Within scalar-relativistic Hartree-Fock, a pair of neutral Rb and Rh atoms in vacuum (lowest-energy state found, with respect to the isolated atoms) (remark: not checked against measurements) is found to have a pair potential V(r) at r = 1.3 Å of 50.04 eV, a pair potential V(r) at r = 1.4 Å of 32.74 eV, a pair potential V(r) at r = 1.5 Å of 21.58 eV, a pair potential V(r) at r = 1.6 Å of 14.39 eV, a pair potential V(r) at r = 1.8 Å of 6.966 eV and a pair potential V(r) at r = 2 Å of 3.794 eV. Within scalar-relativistic LDA, an isolated pair of neutral F and Ba atoms (lowest electronic state found, relative to the separate atoms) (remark: not checked against measurements) is found to have a pair potential V(r) at r = 0.5 Å of 950.5 eV, a pair potential V(r) at r = 0.6 Å of 547.3 eV, a pair potential V(r) at r = 0.7 Å of 336.4 eV, a pair potential V(r) at r = 0.8 Å of 204.4 eV, a pair potential V(r) at r = 0.9 Å of 120.8 eV and a pair potential V(r) at r = 1 Å of 70.31 eV.